When PbTiO3 (Pm-3m) (at 5 GPa) is calculated with DFT-PBEsol, the lattice constant a is 3.887 Å, the density is 8.569 g/cm³ and the mean distance to the nearest neighbour is 2.104 Å. When PbTiO3 (P4mm) at ambient pressure is measured, the density is 7.9 g/cm³ (single crystal). When PbTiO3 (cubic perovskite, Pm-3m) at ambient pressure is measured, a = 3.96 Å.
When HfZrO4 (I41/a) is calculated with DFT-PBE, the energy relative to the R-3m structure is -35.35 meV/atom.
We ran DFT-r2SCAN on Ge3SiO8 (C2/m) and found that its formation energy is -2.11 eV per atom.
We ran DFT-PBE on CdHg₂SeTe₂ (P3m1) and found that its shear modulus (Hill average) is 12.58 GPa, its Young's modulus (Hill average) is 33.80 GPa, its elastic constant C11 is 56.48 GPa, its elastic constant C12 is 27.46 GPa, its elastic constant C13 is 23.88 GPa and its elastic constant C33 is 61.14 GPa.
When Ag₃Co₃Sn₂ (Pm) is calculated with DFT-PBEsol, the density of states within about 0.2 eV of the Fermi level is 0.998 states/eV per atom, the spin polarisation near the Fermi level is -57.09 % and the largest spin moment on one atom is 1.331 μB.
When Ga₃P₂As (P3m1) (+2.25% [0001] uniaxial strain) is calculated with PET-OMat-S (machine-learned potential), the lowest optical phonon at the zone centre (negative if imaginary) is 61.52 cm⁻¹.
When a 2D form of SnSSe (strained +2% along both in-plane axes) is calculated with DFT-PBEsol, the mean distance to the nearest neighbour is 2.646 Å, the height between the outermost atoms is 3.010 Å, the shortest distance from S to its first shell of neighbours is 2.617 Å and the longest distance from S to its first shell of neighbours is 2.617 Å.
When GaAlNP (R3m) is calculated with DFT (LDA), the formation energy is -0.65 eV per atom.
We ran SevenNet-0 (machine-learned potential) on B2 NiGa (remark: without LO-TO splitting) and found that its highest zone-center phonon frequency is 188 cm⁻¹.
We ran PBE+D3(BJ) on SbBr₃ (C2/m) (ε = -2.4% along [100], all other strain components zero) and found that its lowest optical phonon at the zone centre (negative if imaginary) is 26.72 cm⁻¹.
We ran SevenNet-0 (machine-learned potential) on MnCu₂ (Pnma) (+1.5% [100] uniaxial strain) (remark: doubtful: it relaxed to a cell whose proportions differ from the given one's by over 8%) and found that its volume is 12.8 Å³ per atom.
We ran DFT-r2SCAN on Mn2GaAlIn2 (P4mm) (remark: not the ground state) and found that its density of states within about 0.2 eV of the Fermi level is 0.422 states/eV per atom, its spin polarisation near the Fermi level is -25.03 % and its largest spin moment on one atom is 3.570 μB.